With DFT-r2SCAN, we obtain for rhombohedral Sn2Te3 (R-3m) a ρ_calc of 6.30 g/cm³, a formation energy with respect to competing phases of 2 meV per atom, a crystal binding energy relative to isolated atoms of 2.87 eV/atom and a N(E_F) of 0.51 per eV per atom.